Task: estimate the PBE0-D3(BJ) result for the gas-phase reaction Ga(OtBu) → Ga(OH) + Me2C=CH2.
Answer: magnitude of the imaginary vibrational frequency at the first-order saddle point 1766 cm⁻¹, TS C-H bond distance (cleaving bond) 1.299 Å, TS O-C bond distance (cleaving bond) 2.052 Å and d_TS(O-H), forming bond 1.356 Å

Q: What does scalar-relativistic r2SCAN give for the tin–tungsten neutral-atom pair in isolation (lowest-energy electronic state found)?
A: The energy of the HOMO with the atoms 0.4 Å apart is -4.61 eV, the energy of the HOMO with the atoms 0.45 Å apart is -4.89 eV, the energy of the HOMO with the atoms 0.5 Å apart is -4.95 eV, the energy of the HOMO with the atoms 0.6 Å apart is -5.85 eV, the energy of the HOMO with the atoms 0.7 Å apart is -5.42 eV and the energy of the HOMO with the atoms 0.8 Å apart is -5.18 eV.

Q: What does HSE06 on r2SCAN geometries give for an O vacancy holding one H (charge 0; as H on metal; the missing O was bonded to 2 Ga and 1 Zn; nearest metals Zn at 1.8 Å, Ga at 1.9 Å, Ga at 1.9 Å, Zn at 3.2 Å and In at 3.3 Å) in amorphous InGaZnO4 (remark: not checked against measurements; a learned potential made the glass; it may ionize in a larger cell; this form is never the stable one in HSE06)?
A: The second-moment width √M_2 of the full In, Ga and H ESR hyperfine envelope is 133.5 mT, the standard deviation σ of the entire In, Ga and H hyperfine pattern in ESR after removing the nucleus with the largest contribution is 24.0 mT and the spin participation number divided by the number of atoms in the cell (N ≈ 170) is 0.024.

Q: What does HSE give for Ge on Al's site in Al7BN8 in Cm (an ordered alloy, on the 4b site with 4 N neighbours at a mean 1.88 Å) (remark: a charge may not be stable; the carriers may be the host's own; the host's gap may be too narrow; this method missed its lab check)?
A: The (-1/-2) defect level above the top of the valence band is 5.04 eV and the (-1/-2) defect level below the bottom of the conduction band is 0.01 eV.

Q: What does rev-vdW-DF2 give for the reaction W((CH3)3CN)2* → W(CH3C(CH2)(CH3)N)((CH3)3CN)* + H* on W(110) (remark: this method puts whole depositions too far uphill; a ligand is bound by another atom than usual)?
A: The Δ_rE for separately adsorbed species is -0.76 eV.

Q: What does scalar-relativistic PBE0 give for the lithium–iodine neutral-atom pair in isolation (lowest-lying state found, unrestricted orbitals) (remark: unlike r2SCAN's)?
A: The 2M_S at R = 0.1 Å is 0.00.

Q: What does r2SCAN with semicore states give for an O atom (bonded to 2 In and 1 Zn at 1.95 to 2.13 Å) in indium zinc oxide (amorphous, 5 In per 1 Zn) (melt-quench model no. 2, without defects) (remark: such values missed their lab check; a learned potential made the glass)?
A: The oxygen-17 quadrupolar coupling C_Q is -3.68 MHz.

Task: estimate the r2SCAN-D4//ωB97X-D3(BJ) result for the gas-phase dissociative ionization e⁻ + Ru(allyl)(CO)3 → Ru(CO)3 + allyl⁺ + 2 e⁻ (remark: not checked against measurements).
Answer: thermodynamic threshold (T = 0 K) 10.83 eV

Q: What does a mean-field microkinetic model on optB88-vdW//rev-vdW-DF2 (worse than guessing on published processes) give for thermal ALD of RuAl on Al-terminated RuAl(100) from Ru(EtCp)2, then AlH(CH3)2 (doses: 10 Pa for 2 s then 100 Pa for 10 s, with 5 s purges) (remark: this model missed its lab check; depends on steps whose barriers are unknown; the model has no sink for the precursor's carbon, so any that stays limits growth; the cycles deposit an excess of the co-reactant's metal; the co-reactant alone keeps depositing its own metal)?
A: The net growth per cycle (GPC) of Al at 400 °C is 200 atoms/nm² and the net growth per cycle (GPC) of Ru at 400 °C is 0.0095 atoms/nm².

Q: What does transition-state theory on r2SCAN+rVV10 give for the reaction O-H* + Ru(tmm)(CO)3 → O-Ru(CO)3(tmm·H)* (Ru(tmm)(CO)3 = tricarbonyl(trimethylenemethane)ruthenium) on amorphous SiO2 with 4.1 OH per nm² (1.45 nm² cell, gas at 10 Pa) (remark: this method missed its lab check on sticking probabilities; one patch of a glass that a learned potential made; the product can fall back, so it assumes a further step that takes 1 s; the reference surface relaxed to a lower form; the slab has a lower form)?
A: The base-10 logarithm of the per-site net rate in s⁻¹ at 150 °C, assuming no competing reactions is -3.4, the base-10 logarithm of the per-site net rate in s⁻¹ at 250 °C, assuming no competing reactions is -4.6, the base-10 logarithm of the per-site net rate in s⁻¹ at 350 °C, assuming no competing reactions is -6.1 and the base-10 logarithm of the per-site net rate in s⁻¹ at 450 °C, assuming no competing reactions is -7.2.

Task: estimate the GGA-PBEsol result for substitutional Al on the W site in the W(110)/amorphous HfO2/W(110) stack with 6.2 extra O atoms per nm² (interface 1, electrode-side interfacial plane, coordination 2 O + 6 W, 8.8×10^13 cm^-2) (remark: one site in one model).
Answer: Bader charge of the Al atom 1.66 e

Q: What does ωB97X-D3(BJ) give for gaseous SiClBr3⁺ (doublet, cation of: tribromochlorosilane)?
A: The distance between Si and Cl is 1.971 Å, the distance from the Si centre to the nearest ligand Br atom is 2.121 Å, the longest Si(center)–Br(ligand) distance is 2.240 Å, the smallest ∠(Br–Si–Br) is 80 degrees, the widest Br–Si–Br angle is 114 degrees and the smallest Br–Si–Cl valence angle is 113 degrees.

Q: What does rev-vdW-DF2//r2SCAN+rVV10 give for the reaction [C4H10O3Si]H* + HfCl4 → [C4H10O3Si]HfCl3* + HCl at a full inhibitor layer of butyltrihydroxysilane (bound by Si(nBu)(OH)3 + NH2* → SiC4H11O3* + NH3; 3.4 per nm²) on amorphous Si3N4, surface groups: 4.3 NH2/nm² + 4.3 NH/nm² (simulation cell cross-section 1.16 nm²) (remark: not checked against measurements; from a constrained structure, not a true saddle; its edge-sharing tetrahedra may be unusually reactive; one patch of a glass that a learned potential made; the slab has a lower form; the top may be a constrained point on the way into the layer)?
A: The transition-state energy relative to the separated reactants is -0.44 eV.

Q: What does harmonic transition-state theory on r2SCAN+rVV10//rev-vdW-DF2 give for the reaction CH3CH(CH3)NCH2* → CH3CH(CH3)NCH* + H* on Al/Co-terminated CoAl(110) (remark: the same calculation in rev-vdW-DF2 missed its lab check on barriers; the slab's lower magnetic state isn't used)?
A: The log10 k_b (s⁻¹ per site, unit coverages) at 300 °C is 6.9 and the reactive sticking coefficient at 300 °C (log10) is 0.0.

Task: estimate the HSE result for Au on Hf's site in monoclinic HfO2 in P21/c (net spin 0 μB at charge +1 and 1 μB at charge 0, in a metastable form at charge 0) (remark: one charge is never the lowest (negative U); the host also self-traps holes; such barriers missed their lab check, and real ones can be far lower).
Answer: height of the crossing point above the initial-state minimum in the configuration coordinate diagram, hole capture at q = 0 0.05 eV and Marcus barrier for valence-band hole capture by the 0 charge state 0.03 eV

Q: What does r2SCAN ΔSCF on r2SCAN+rVV10 geometries give for a surface O atom (bonded to 3 Mo, and to Si of the adsorbate; 0.3 Å above the adsorbate-free surface's top heavy atom) beside reacted SiMe3Cl (split into C3H9Si (on O) and Cl (on Mo)) on p(2×1)-O/Mo(110) (0.5 ML, threefold hollow) (coverage = 0.89/nm2) (remark: its lab check passed, but had no case like this; other products may be lower)?
A: The Fermi-referenced O 1s XPS binding energy calibrated to a single measured peak is 531.28 eV.

Q: What does transition-state theory on optB88-vdW//r2SCAN+rVV10 give for WCl5 adsorbed on a full inhibitor layer of (dimethylamino)trimethylsilane (bound by SiMe3(NMe2) + H* → SiC3H9* + C2H7N; 2.7 per nm²) on a-Al2O3 with a surface OH coverage of 7.2 per nm² (simulation cell cross-section 1.11 nm²) (remark: not checked against measurements; one patch of a glass that a learned potential made; the slab has a lower form; with estimated vibrations)?
A: The Arrhenius E_a for molecular desorption at 400 °C is 0.73 eV, the log10 of the molecular desorption rate constant in s⁻¹ at 250 °C is 9.6, the log10 of the molecular desorption rate constant in s⁻¹ at 400 °C is 11.2 and the log10 of the molecular desorption rate constant in s⁻¹ at 550 °C is 12.2.

Task: estimate the rev-vdW-DF2//r2SCAN+rVV10 result for TiBr4 adsorbed on hydroxylated m-ZrO2(-111), 4.5 bridging OH nm⁻² (not dissociated, surface concentration 0.75E14 cm-2) (remark: not checked against measurements; a bond of the surface opens).
Answer: electronic adsorption energy ΔE_ads, exothermic negative -2.26 eV

Task: estimate the r2SCAN+rVV10 result for polar Pca2₁ Hf0.5Zr0.5O2 containing Ca on 6.25% of cation sites together with compensating O-site vacancies on 3.12% of O sites ((001)-oriented film, ε = -2% (biaxial), one Hf15Zr15Ca2O62 special quasirandom structure, monodomain, x1 along the long cell axis, x3 along P referenced to fluorite) (remark: not checked against measurements).
Answer: e33 -0.68 C/m2, e31 0.01 C/m2, e32 -1.79 C/m2, e15 0.10 C/m2 and e24 0.72 C/m2

Task: estimate the rev-vdW-DF2//r2SCAN+rVV10 result for the reaction Ga(CH3)3(g) + NH2* → NH(Ga(CH3)2)* + CH4(g) (exchange with a surface group; the two bonds swap partners) at a surface Al atom on H-passivated AlN(0001), except at the reaction site (H on 3 of every 4 surface atoms, including a neighbouring Al, 1.00 nm² slab cell) (remark: not checked against measurements; the surface rearranged as it relaxed).
Answer: precursor-state adsorption energy before reaction (negative = bound) -0.45 eV, E(separated products) − E(separated reactants) -1.22 eV, reaction energy from separated reactants to adsorbed products, before desorption -1.64 eV and product desorption energy 0.42 eV

Q: What does r2SCAN+rVV10 give for the reaction Si-O + H2O → Si-OH + H-O of one molecule with one Si-O bond in amorphous Si28B6P4O75 (BPSG, 3 B : 2 P : 14 Si) (one site picked for a low TS, d(Si–O) = 1.62 Å, CN(attacked Si) = 4 O, CN(leaving O) = 2 Si, θ(Si–O–Si) = 133°, pre-reactive complex) (remark: the glass is a bond-switching model)?
A: The separation between the Si under attack and the departing O is 1.67 Å, the internuclear distance r between the attacked silicon and the oxygen of the attacking molecule is 1.88 Å, the O–H distance (O from the molecule, H the transferred atom) is 0.98 Å and the d(O_leaving–H_transferred) is 2.43 Å.

Task: estimate the RPBE//rev-vdW-DF2 result for ring fragment cyclo[C(CH(CH2)(CH3))CHCHC(CH3)CHCH] adsorbed on the Ru(10-15) facet (remark: the same calculation in rev-vdW-DF2 missed its lab check).
Answer: formation energy w.r.t. CH4(g) + H2(g) 9.46 eV

Task: estimate the r2SCAN+rVV10 result for anatase TiO2 with 1 Bi for Ti and 1 F for O in 8 formula units (lowest arrangement found, stress-free, space group Cm, the ideal anatase cell's axes a ≤ b) (remark: not checked against measurements; functionals give different space groups).
Answer: cell parameter a 3.774 Å, cell length b 3.799 Å, unit cell parameter c 10.235 Å, V_cell/Z 36.69 Å³ and largest deviation of α, β or γ from 90° 0.2 degrees

Q: What does PBE0-D3(BJ) give for the gas-phase reaction GeCl3(NHtBu) → GeCl3(NH2) + Me2C=CH2 (remark: not checked against measurements)?
A: The enthalpy of activation at 298 K (one step) is 253.9 kJ/mol and the molar entropy of activation for one step at 298 K and 1 bar is 17 J/(mol K).

Task: estimate the transition-state theory on rev-vdW-DF2//r2SCAN+rVV10 result for the ligand transfer Cl* + HCOOH → HCOO* + HCl, which hands HCOO to a top Co atom (originally bonded to 5 Cl) on CoCl2(10-14) surface (1.49 nm^2 surface supercell) (remark: r2SCAN+rVV10 missed its lab check on barriers; the products lie above the transition state).
Answer: log10(rate/s⁻¹) per free site, from the gas at 1 Torr and 150 °C -1.0, log10(rate/s⁻¹) per free site, from the gas at 1 Torr and 250 °C -0.6, log10(rate/s⁻¹) per free site, from the gas at 1 Torr and 350 °C -0.4, log10 k (k in s⁻¹) at 150 °C, starting from the adsorbed state 2.5, log10 k (k in s⁻¹) at 250 °C, starting from the adsorbed state 4.3 and log10 k (k in s⁻¹) at 350 °C, starting from the adsorbed state 5.6

Q: What does harmonic transition-state theory on r2SCAN+rVV10//rev-vdW-DF2 give for MoOCl3* dissociation to MoOCl2* and Cl* on Mo/Si-terminated t-MoSi2(110) (remark: the same calculation in rev-vdW-DF2 missed its lab check on barriers)?
A: The log10 of the forward rate coefficient in s⁻¹ at 200 °C is 9.9, the log10 of the forward rate coefficient in s⁻¹ at 300 °C is 10.4, the log10 of the forward rate coefficient in s⁻¹ at 400 °C is 10.8, the log10 k_b (s⁻¹ per site, unit coverages) at 300 °C is 11.0 and the reactive sticking coefficient at 300 °C (log10) is 0.0.

Task: estimate the rev-vdW-DF2 result for atomic F adsorbed on Si-terminated IrSi(011) (axes b < a < c) precovered with 5.7 F per nm² (1.57 nm² cell) (remark: this method missed its lab check on clean surfaces; the surface itself rearranges; an adsorbed state may be short-lived).
Answer: adsorbate binding energy (negative = attractive) -4.28 eV and coverage-induced change in adsorption energy from the clean surface (positive if weaker) 1.24 eV

Q: What does harmonic transition-state theory on RPBE//rev-vdW-DF2 give for the reaction CHNH* → HCN* + H* on Ir(111)?
A: The log10 of the forward rate coefficient in s⁻¹ at 200 °C is -0.4, the log10 of the forward rate coefficient in s⁻¹ at 300 °C is 1.9, the log10 of the forward rate coefficient in s⁻¹ at 400 °C is 3.6 and the log10 k_b (s⁻¹ per site, unit coverages) at 300 °C is 5.3.

Q: What does ωB97M-V with measured sublimation enthalpies and rev-vdW-DF2's formation energy of the solid give for the reaction Ru(acac)2(CO)2(g) + SiH4(g) → RuSi(s) + 2 CH3CHO(g) + 2 C2H4(g) + 4 CO(g) + H2(g) (acac: acetylacetonate) (remark: this method missed its lab check)?
A: The enthalpy change of the reaction at 298 K is 2.79 eV.

Task: estimate the PBE0-D3(BJ)/SMD//B3LYP-D4 with 12 explicit outer waters result for the reaction [MoO4]²⁻ + C3H6O3 ⇌ [MoO3(C3H4O3)]²⁻ + H2O in aqueous solution (ligand, in any protonation state: L-lactate) (remark: not checked against measurements, and ωB97M-V/SMD's mean absolute error on binding constants is 1.8 log units).
Answer: common logarithm of the reaction equilibrium constant at 25 °C 2.7

Q: What does harmonic transition-state theory on rev-vdW-DF2 give for HCl_ads + O_ads -> OH_ads + Cl_ads on Al3Sc(111) (mixed Al/Sc-terminated) (remark: this method missed its lab check on barriers)?
A: The lg(k_f/s⁻¹) at 200 °C, site-normalised, unit coverages is 10.2, the lg(k_f/s⁻¹) at 300 °C, site-normalised, unit coverages is 10.3, the lg(k_f/s⁻¹) at 400 °C, site-normalised, unit coverages is 10.4 and the log10 k_b (s⁻¹ per site, unit coverages) at 300 °C is 6.3.

Task: estimate the r²SCAN result for a Zn atom (bonded to 4 O; 2.92 Å from the defect) at interstitial H (charge +1; as a hydroxyl; nearest metals Zn at 2.4 Å, Zn at 2.4 Å, Zn at 2.5 Å, Zn at 2.9 Å and Zn at 2.9 Å) in amorphous In-Zn oxide (In:Zn = 1:3) (remark: not checked against measurements; a learned potential made the glass; without the cell's charged background, about 0.2 eV higher per unit of positive charge; with the core hole its sign may differ).
Answer: initial-state contribution to the Zn 1s binding energy shift from the average over Zn atoms in the defect-free film -0.40 eV and initial-state chemical shift of the Zn 1s XPS binding energy from the same atom's defect-free value 0.10 eV